Calculated properties

tetragonal rutile SnO₂, tin–oxygen divacancy (Va_Sn–Va_O), charge -2, atom: Sn with 6 O at 1.94 to 2.16 Å, 3.0 Å from the defect by r²SCAN ΔSCF (remark: such values missed their lab check, which had only other elements) => Sn 3d core-level binding energy shift from the defect-free crystal -1.48 eV, initial-state contribution to the Sn 3d core-level shift relative to the perfect crystal -1.48 eV, core-hole screening component of the tin 3d XPS chemical shift vs. the defect-free crystal 0.00 eV
indium gallium zinc oxide (InGaZnO₄) (space group P2/m), vacancy-Sn pair (Va_Ga–Sn_In), Ga and Zn ordered in rows, charge -2, on the In site with 6 O at 2.17 to 2.23 Å, atom: Sn with 6 O at 2.03 to 2.16 Å, part of the defect by PBEsol ΔSCF on r²SCAN geometries (remark: such values missed their lab check, which had only other elements) => Sn 3d core-level binding energy shift relative to substitutional Sn on the Ga site in charge state +1 -1.20 eV
monoclinic HfO₂, O-Sn pair (Oᵢ–Sn_Hf), charge -2, atom: Sn with 7 O at 2.03 to 2.32 Å, part of the defect by r²SCAN ΔSCF (remark: such values missed their lab check, which had only other elements) => Sn 3d core-level binding energy shift relative to substitutional Sn on the Hf site in charge state 0 -0.32 eV, initial-state contribution to the Sn 3d core-level shift relative to substitutional Sn on the Hf site in charge state 0 -0.28 eV, final-state screening term in ΔE_B(Sn 3d) relative to Sn_Hf(q = 0) -0.04 eV
gallium nitride (GaN), F-Sn pair (Fᵢ–Sn_Ga), charge 0, atom: Sn with 1 F at 2.04 Å and 4 N at 2.06 to 2.10 Å, part of the defect by PBEsol ΔSCF on r²SCAN geometries (remark: such values missed their lab check, which had only other elements) => Sn 3d core-level binding energy shift relative to substitutional Sn on the Ga site in charge state +1 -0.61 eV